Simulation summary

| compound | space group | method | average Bader charge of Ba [e] | average Bader charge of Ru [e] | average Bader charge of F [e] |
|---|---|---|---|---|---|
| Ba1 F6 Ru1 | P-1, triclinic | r²SCAN | 1.79 | 2.21 | -0.67 |